Calculated properties

bare non-crystalline Al2O3, surface O atom (bonded to H and 2 Al; level with the adsorbate-free surface's top heavy atom) beside reacted H2S (split into SH (on Al) and H (on O)), coverage 0.90 per nm²
functional: r²SCAN on r²SCAN+rVV10 geometries
remark: one small patch, and a learned potential made the glass; other products may be lower
Bader charge of O (ground state): -1.49 e
Bader charge of O (with the core hole, counting its charge): -0.89 e

monoclinic HfO2 (space group P21/c), interstitial F next to interstitial H, charge 0, atom: O with 1 H at 0.97 Å, 3 Hf at 2.19 to 2.35 Å, 1 F at 2.24 Å and 2 O at 2.50 to 2.68 Å, 1.0 Å from the defect
functional: r2SCAN meta-GGA
Bader charge of O (ground state): -1.34 e
change in the Bader charge of O (from the perfect crystal): -0.05 e

Mo(110) (clean surface), O atom (bonded to C and Al, and to 2 Mo of the surface) of intact adsorbed AlMe2(OiPr), coverage 0.89 per nm²
functional: r²SCAN on r²SCAN+rVV10 geometries
remark: at best metastable, as a reacted form is lower
Bader charge of O (ground state): -1.34 e
Bader charge of O (with the core hole, counting its charge): -0.83 e
adsorbate's gain of Bader electrons with the core hole (which overstates the charge transfer): 0.55

OH-terminated m-ZrO2(-111) (4.5 bridging OH nm⁻²), O atom (bonded to H and C, and to Zr of the surface; donating an H bond to O) of intact adsorbed hexafluoroacetylacetone (enol), coverage 0.75 per nm²
functional: r²SCAN on r²SCAN+rVV10 geometries
remark: at best metastable, as a reacted form is lower; a bond of the surface opens
Bader charge of O (ground state): -1.25 e
Bader charge of O (with the core hole, counting its charge): -0.76 e
adsorbate's gain of Bader electrons with the core hole (which overstates the charge transfer): 0.17

hydroxylated α-cristobalite SiO2(101) (single silanols, 4.9 OH/nm²), O atom (in C9H17HfN2O3; bonded to O and C; accepting an H bond from O) of the adsorbed product of the step O-Hf(C5H5)(NMe2)2* + O3 → O-Hf(NMe2)2(C5H5O3)* (earlier: HfCp(NMe2)3 binds at O-H and loses NMe2 as HNMe2), coverage 0.61 per nm²
functional: r²SCAN on r²SCAN+rVV10 geometries
remark: the product may have lower forms
Bader charge of O (ground state): -0.57 e

InGaZnO4 (space group P2/m, monoclinic), complex formed by a vacant O site and Si at the Ga position (Va_O–Si_Ga), Ga and Zn ordered in rows, charge +1, on the O site with 2 Ga at 1.88 to 2.15 Å and 2 Zn at 1.97 Å, atom: O with 1 Si at 1.63 Å and 2 Zn at 2.05 to 2.06 Å, 1.6 Å from the defect
functional: r2SCAN meta-GGA
remark: the vacancy's electrons may be shared out unevenly
Bader charge of O (ground state): -1.51 e
change in the Bader charge of O (from the perfect crystal): -0.21 e

0.25 ML O(fcc)/Ir(111)-(2×2), surface O atom (bonded to H, and to B of the adsorbate; 1.6 Å above the adsorbate-free surface's top heavy atom) beside reacted BH3 (split into B (on Ir and O), 2 × H (on Ir) and OH (with O from the slab, with no bond to the surface)), coverage 0.98 per nm²
functional: r²SCAN on r²SCAN+rVV10 geometries
remark: other products may be lower
Bader charge of O (ground state): -1.47 e
Bader charge of O (with the core hole, counting its charge): -0.91 e

pristine TiN(100), O atom (bonded to H and C, and to Ti of the surface; donating an H bond to N) of intact adsorbed EtOH, coverage 0.86 per nm²
functional: r²SCAN on r²SCAN+rVV10 geometries
remark: the hole is probably overscreened in this small cell
Bader charge of O (with the core hole, counting its charge): -0.87 e
adsorbate's gain of Bader electrons with the core hole (which overstates the charge transfer): 0.56

V (space group Im-3m), O migration by the interstitial mechanism, at the highest saddle for diffusion in three dimensions, O next to 4 V
functional: r2SCAN meta-GGA
remark: run without spin, though r2SCAN would give the crystal moments
Bader charge of O: -1.32 e
Bader volume of O: 9.0 Å³

bare β-Si3N4(0001), O atom (bonded to H and C; donating an H bond to O) of intact adsorbed acetylacetone (enol), coverage 0.67 per nm²
functional: r²SCAN on r²SCAN+rVV10 geometries
remark: the surface is metastable, as it has a lower form; at best metastable, as a reacted form is lower; less sure, as electrons probably drifted into a level that the hole pulls down
Bader charge of O (with the core hole, counting its charge): -0.74 e
adsorbate's gain of Bader electrons with the core hole (which overstates the charge transfer): 0.33

beta-Ga2O3 (space group C2/m, monoclinic), F at the O position (F_O), charge +1, on the O site with 3 Ga at 1.84 to 1.94 Å, atom: O with 4 Ga at 1.90 to 2.06 Å, 2.7 Å from the defect
functional: r2SCAN meta-GGA
Bader charge of O (ground state): -1.30 e
change in the Bader charge of O (from the perfect crystal): 0.01 e